DFT results

## monoclinic MoW2Si4Ge2 in #5
PET-OMat-S (machine-learned potential) results
formation energy from the elements: -0.16 eV/atom

## monoclinic Al3P2As in #8
PBEsol+D3(BJ) results
remark: doubtful: it includes the strain energy of another functional's geometry
formation energy from the elements: -0.44 eV/atom

## Pb2Si4C5Ge in Cm
PET-OMat-S (machine-learned potential) results
formation energy from the elements: 0.52 eV/atom

## monoclinic Mo2WTa2 in #12
PET-MAD-S 1.6 (machine-learned potential) results
formation energy from the elements: -0.08 eV/atom

## HfWO4 in Pmn21
DFT-PBE results
formation energy from the elements: -2.50 eV/atom

## YSc3In2P6 in C2/m
DFT-PBEsol results
formation energy from the elements: -0.95 eV/atom

## triclinic SnTi2Si3O12 in #1
r²SCAN+rVV10 results
formation energy from the elements: -2.83 eV/atom

## orthorhombic Zn2Mg3O5 in #71
MACE-MPA-0 (machine-learned potential) results
formation energy from the elements: -2.27 eV/atom

## hexagonal PdWSi in #189
PET-OMat-S (machine-learned potential) results
formation energy from the elements: -0.18 eV/atom

## GeSSe in P3m1
MACE-MPA-0+D3(BJ) (machine-learned potential) results
formation energy from the elements: -0.26 eV/atom

## rhombohedral Zr3CN in #161
DFT-PBE results
formation energy from the elements: -1.06 eV/atom

## orthorhombic NbTiGe4 in #22
DFT-PBEsol results
remark: doubtful: it includes the strain energy of another functional's geometry
formation energy from the elements: -0.45 eV/atom